First-principles data

- Be₁₀P₂Se₇ (#137): r2SCAN+rVV10 calculated Kane energy of the transition across the least direct gap 0.00 eV
- GaScOBr₂ (#63): r2SCAN+rVV10 calculated Kane energy of the transition across the least direct gap 1.50 eV
- BaAgF5 (I-4m2): r2SCAN+rVV10 calculated Kane energy of the transition across the least direct gap 0.00 eV
- PdK₂Se₂ (#71): DFT (r2SCAN) calculated Kane energy of the transition across the least direct gap 0.01 eV
- AlCuRb₂Sb₂ (#59): r2SCAN+rVV10 calculated Kane energy of the transition across the least direct gap 1.60 eV
- Ti₁₂Hg₇Sr₅O₃₆ (#44): DFT (r2SCAN) calculated Kane energy of the transition across the least direct gap 0.05 eV
- NbK₃Se₄ (#62): r2SCAN+rVV10 calculated Kane energy of the transition across the least direct gap 0.00 eV
- BaNiO2 (Cmcm): r2SCAN+rVV10 calculated Kane energy of the transition across the least direct gap 0.00 eV
- Li2GeSeS2 (Cmc21): r2SCAN+rVV10 calculated Kane energy of the transition across the least direct gap 0.11 eV
- ordered GaSe₀.₇₅S₀.₂₅ (#6): DFT (r2SCAN) calculated Kane energy of the transition across the least direct gap 0.82 eV, calculated height of the onset of absorption above the band gap 0.68 eV
- rhombohedral GeTe: DFT (r2SCAN) calculated Kane energy of the transition across the least direct gap 4.49 eV
- SiICl (#12): r2SCAN+rVV10 calculated Kane energy of the transition across the least direct gap 0.67 eV
- TiThBr₄Cl₄ (#82): r2SCAN+rVV10 calculated Kane energy of the transition across the least direct gap 0.02 eV
- CdK₄P₂ (#166): r2SCAN+rVV10 calculated Kane energy of the transition across the least direct gap 0.00 eV, calculated height of the onset of absorption above the band gap 0.70 eV
- Sn₂SiSF₆ (#1): r2SCAN+rVV10 calculated Kane energy of the transition across the least direct gap 0.03 eV
- NaHg2InO4 (C2/m), gap: HSE06, wavelength: 589, thickness: 500: DFT (r2SCAN) calculated Kane energy of the transition across the least direct gap 0.00 eV